Computed values

At the r²SCAN+rVV10 level, the reaction aniline → NHPh* + H* (by N-H scission) on bare tungsten(110) (1.13 nm² cell) shows a N-H distance at the transition state (a bond that the reaction breaks) of 1.38 Å, a lower bound on the transition state's imaginary frequency of 1381 cm-1 and a zero-point correction to the transition-state energy (relative to the separated reactants) of -0.27 eV.
According to r²SCAN+rVV10, the reaction NH2* + H* → NH3(g) (recombinative desorption) at two neighbouring top atoms (Ga-NH2 and Ga-H) on H-passivated GaN(0001), except at the reaction site (H on three top atoms in four, 1.05 nm² cell) (remark: the surface rearranged as it relaxed) has a N-H distance at the transition state (a bond that the reaction forms) of 1.42 Å, a Ga-H distance at the transition state (a bond that the reaction breaks) of 1.82 Å, a Ga-N distance at the transition state (a bond that the reaction breaks) of 1.94 Å and a lower bound on the transition state's imaginary frequency of 1205 cm-1.